r2SCAN predicts that Sc3Mg [Immm, No. 71] has a ρ × λ (worst axis) of 29.0 ×10⁻¹⁶ Ω m².
r2SCAN gives Mg2AgBi [P4/mmm] an average net Bader charge per Mg atom of 1.51 e, an average net Bader charge per Ag atom of -1.93 e and an average net Bader charge per Bi atom of -1.10 e.
r2SCAN+rVV10 predicts that C3H5ClCu2N4S [C2/c, No. 15] has a distance between the nearest carbon and hydrogen atoms of 1.09 Å, a first-neighbor distance r(N–N) of 1.31 Å, a distance between the nearest carbon and nitrogen atoms of 1.34 Å, a distance between the nearest carbon and sulfur atoms of 1.74 Å, a distance between the nearest copper and nitrogen atoms of 1.96 Å and a distance between the nearest copper and chlorine atoms of 2.33 Å.
r2SCAN predicts that TiFeRhGe [F-43m, No. 216] has a plasma frequency ωp of 2.78 eV, a square root of the mean-square Fermi velocity of 3.67 ×10⁵ m/s and a product of electrical resistivity ρ and carrier mean free path λ of 23.8 ×10⁻¹⁶ Ω m².
r2SCAN+U+rVV10 gives Pb2MnI6 [P-31m, No. 162] a ΔEf of -0.76 eV/atom.
r2SCAN+rVV10 gives ZrAt2Br [Cmcm, No. 63] a Zr 4d partial density of states at the Fermi level per eV per Zr atom of 0.77, an At 6p partial density of states at the Fermi level per eV per At atom of 0.073 and a Br 4p partial density of states at the Fermi level per eV per Br atom of 0.043.
r2SCAN predicts that BaPd2As2 [P4/nmm, No. 129] has a wavelength at the reflectance minimum of 460 nm and a reflectance at the dip minimum of 22 %.
r2SCAN gives ScPdGa2 [Cmcm, No. 63] a plasma frequency ωp of 4.38 eV, a square root of the mean-square Fermi velocity of 5.59 ×10⁵ m/s, a product of electrical resistivity ρ and carrier mean free path λ of 15.0 ×10⁻¹⁶ Ω m², a plasma frequency along the direction where it is lowest of 4.18 eV, a maximum Drude plasma frequency of 4.76 eV and a resistivity–mean free path product along the best axis of 12.4 ×10⁻¹⁶ Ω m².